Relaxed structures from a DFT study of Mn on In's site in InP (F-43m)

They can include metastable forms, forms that only their symmetry keeps from distorting, and reference structures, such as a clean host or a free molecule. Many lattices were held, and may come from another functional. Learned potentials proposed many of the starting structures, and made any amorphous part.

A supercell with the defect (107 In, 1 Mn and 108 P atoms, charge -1, net moment 5 μB), relaxed in HSE06:
216
Lattice="0 0 17.7201 0 17.7203 0 -17.7203 0 0" pbc="T T T"
Mn -17.718 0.001 0.004
In -11.827 0 0
In -5.894 0 0
In -14.793 2.928 0.028
In -8.86 2.95 0
In -11.816 5.904 0.001
In -5.904 5.904 -0.001
In 0.001 5.894 0
In -14.771 8.861 0
In -8.86 8.86 0
In -2.949 8.86 0
In -11.817 11.817 -0.001
In -5.904 11.816 0.001
In 0 11.826 0
In -8.86 14.771 0
In -2.926 14.794 0.028
P -16.284 1.437 1.435
P -1.435 16.287 1.434
P -10.34 1.475 1.476
P -4.419 1.476 1.476
P -13.292 4.429 1.473
P -7.382 4.428 1.477
P -1.476 4.42 1.476
P -16.244 7.381 1.476
P -10.337 7.383 1.476
P -4.428 7.382 1.477
P -13.293 10.339 1.477
P -7.384 10.337 1.476
P -1.476 10.34 1.476
P -16.246 13.302 1.475
P -10.339 13.293 1.477
P -4.428 13.293 1.473
P -13.303 16.245 1.475
P -7.381 16.245 1.476
In -14.794 0.03 2.927
In -8.86 0 2.95
In -17.692 2.927 2.926
In -5.897 2.946 2.946
In -2.946 5.898 2.947
In 0 8.86 2.95
In -14.775 11.824 2.945
In -11.824 14.775 2.945
In -0.029 14.795 2.926
In -2.927 17.692 2.926
In -11.819 2.953 2.952
In -14.768 5.902 2.953
In -8.86 5.904 2.951
In -11.817 8.861 2.951
In -5.905 8.86 2.952
In -8.862 11.816 2.951
In -2.953 11.819 2.953
In -5.901 14.768 2.953
P -13.292 1.473 4.428
P -7.382 1.477 4.428
P -1.475 1.476 4.419
P -16.247 4.429 4.428
P -10.337 4.429 4.43
P -4.429 4.429 4.429
P -13.291 7.384 4.429
P -7.383 7.383 4.43
P -1.477 7.382 4.428
P -16.243 10.339 4.428
P -10.338 10.338 4.429
P -4.429 10.337 4.429
P -13.293 13.292 4.428
P -7.384 13.291 4.429
P -1.473 13.293 4.428
P -16.245 16.246 4.418
P -10.339 16.243 4.428
P -4.428 16.248 4.428
In -11.817 0.001 5.904
In -5.904 -0.001 5.904
In 0 0 5.894
In -2.946 2.946 5.897
In -14.768 2.953 5.901
In -8.859 2.951 5.904
In -11.815 5.906 5.905
In -5.905 5.904 5.904
In 0.001 5.904 5.904
In -14.769 8.861 5.904
In -8.861 8.861 5.905
In -2.952 8.859 5.904
In -11.816 11.816 5.904
In -5.906 11.815 5.905
In -0.001 11.817 5.903
In -14.775 14.775 5.896
In -8.861 14.769 5.904
In -2.953 14.768 5.901
P -16.245 1.476 7.38
P -10.337 1.476 7.383
P -4.428 1.477 7.382
P -13.291 4.429 7.383
P -7.383 4.429 7.383
P -1.477 4.428 7.382
P -16.244 7.383 7.383
P -10.337 7.384 7.383
P -4.43 7.383 7.383
P -13.291 10.338 7.383
P -7.384 10.337 7.383
P -1.476 10.337 7.383
P -16.244 13.292 7.382
P -10.338 13.291 7.383
P -4.429 13.291 7.383
P -13.293 16.243 7.382
P -7.383 16.244 7.383
P -1.476 16.245 7.38
In -14.771 0 8.86
In -8.86 0 8.86
In -2.949 0 8.86
In 0 2.95 8.86
In -11.816 2.951 8.861
In -5.904 2.951 8.86
In -14.769 5.904 8.861
In -8.86 5.905 8.86
In -2.952 5.904 8.86
In -11.815 8.861 8.86
In -5.906 8.86 8.86
In 0 8.86 8.86
In -14.769 11.817 8.859
In -8.86 11.816 8.86
In -2.952 11.816 8.86
In -11.817 14.769 8.859
In -5.904 14.769 8.861
In -0.001 14.77 8.86
P -13.292 1.477 10.338
P -7.383 1.476 10.338
P -1.476 1.476 10.34
P -16.243 4.428 10.338
P -10.337 4.429 10.337
P -4.429 4.429 10.337
P -13.29 7.383 10.337
P -7.383 7.383 10.337
P -1.476 7.383 10.337
P -16.244 10.337 10.337
P -10.337 10.337 10.337
P -4.429 10.337 10.337
P -13.291 13.291 10.337
P -7.383 13.291 10.337
P -1.477 13.292 10.338
P -16.245 16.245 10.339
P -10.337 16.244 10.337
P -4.428 16.243 10.338
In -11.816 -0.001 11.816
In -5.903 0.001 11.817
In 0 0 11.826
In -14.774 2.946 11.823
In -8.86 2.951 11.816
In -2.953 2.953 11.82
In -11.816 5.904 11.816
In -5.905 5.905 11.815
In -0.001 5.904 11.817
In -14.769 8.859 11.816
In -8.86 8.86 11.815
In -2.952 8.86 11.816
In -11.815 11.815 11.815
In -5.904 11.816 11.816
In 0.001 11.816 11.816
In -14.768 14.768 11.819
In -8.859 14.769 11.816
In -2.946 14.774 11.823
P -16.245 1.476 13.301
P -10.338 1.477 13.292
P -4.427 1.472 13.294
P -13.291 4.429 13.292
P -7.383 4.429 13.291
P -1.472 4.427 13.293
P -16.243 7.382 13.292
P -10.337 7.383 13.291
P -4.429 7.383 13.291
P -13.291 10.337 13.29
P -7.383 10.337 13.291
P -1.477 10.338 13.292
P -16.248 13.292 13.292
P -10.337 13.291 13.291
P -4.428 13.292 13.292
P -13.292 16.248 13.292
P -7.381 16.243 13.292
P -1.476 16.244 13.301
In -8.86 0 14.77
In -2.925 0.028 14.795
In -11.823 2.946 14.774
In -0.028 2.926 14.795
In -5.901 2.952 14.768
In -14.774 5.897 14.774
In -8.86 5.904 14.769
In -2.952 5.901 14.768
In -11.816 8.86 14.768
In -5.904 8.861 14.769
In 0 8.86 14.77
In -14.767 11.819 14.767
In -8.859 11.816 14.769
In -2.946 11.823 14.774
In -17.692 14.794 14.793
In -11.819 14.768 14.767
In -5.896 14.774 14.774
In -14.794 17.692 14.793
P -13.301 1.476 16.244
P -7.38 1.476 16.245
P -16.244 4.419 16.244
P -10.338 4.428 16.243
P -4.428 4.428 16.249
P -13.292 7.382 16.243
P -7.383 7.383 16.244
P -1.475 7.38 16.245
P -16.245 10.34 16.244
P -10.337 10.337 16.244
P -4.428 10.338 16.243
P -13.293 13.293 16.248
P -7.382 13.292 16.243
P -1.475 13.301 16.244
P -10.34 16.245 16.244
P -4.419 16.244 16.245
P -1.433 1.434 16.289
P -16.287 16.287 16.284
In -2.926 2.927 17.692
In -14.795 14.795 17.691
